When ordered LiTa0.5Nb0.5O3 (R3, No. 146) is calculated with PET-MAD-S 1.6 (machine-learned potential), the alloy formation enthalpy from the R3c parent compounds LiTaO3 and LiNbO3 is 2.136 meV atom⁻¹.